harmonic transition-state theory on rev-vdW-DF2 gives *(CH3)3CNH2 → *CH3C(CH2)(CH3)NH2 + *H on PF3*-precovered Ru(0001), 2.9 PF3* nm⁻² (1.02 nm² cell) (remark: this method missed its lab check on clean surfaces' barriers; any barrier to entering the layer is left out; may be too fast, as any rise to the separated fragments isn't counted) a log10 γ (reaction probability per gas-phase collision with the surface, no blocking by the layer, 300 °C) of 0.0. r²SCAN molecular dynamics gives a lattice Ga atom given an initial recoil energy in gallium antimonide (GaSb) (F-43m) (bonded to 4 Sb, 144-atom cell at 0 K, kicked along [-1 0.15 0.55], 46° from pointing at a bonded neighbour, on a line that passes 1.2 Å from the Sb atom 4.9 Å ahead, one trajectory after a recoil of 24.8 eV) a PKA displacement at t = 5.39 fs of 0.44 angstrom, a PKA displacement at t = 8.16 fs of 0.67 angstrom, a PKA displacement at t = 12.41 fs of 1.00 angstrom, a PKA displacement at t = 18.32 fs of 1.45 angstrom, a PKA displacement at t = 25.96 fs of 2.00 angstrom and a PKA displacement at t = 38.46 fs of 2.88 angstrom. ωB97M-V/SMD//B3LYP-D4 predicts that the aqueous cleavage of the Sc-O bond of Sc(OH)2(H2O)-OSc(OH)2(H2O) (a cluster model of Sc2O3) by OH⁻ (3 further explicit waters, etchant at 1 mol/L, hydrolysis) (remark: this method missed its lab check; includes the metal's uptake of water; the metal may hold too few waters; forms with a further bridge, which can be much lower, were left out) has a ΔE_elec(TS, Sc–O cleavage) vs. separated reactants of -139.7 kJ/mol and an electronic energy ΔE of the product complex referenced to the free reactants of -150.4 kJ/mol. PBEsol on r²SCAN geometries gives Sc migration by the vacancy mechanism in RuSi (Pm-3m) (on Si's site, paired with a vacancy of Si) (remark: the same calculation in r2SCAN missed its lab check) a Q at fixed vacancy concentration of 3.36 eV.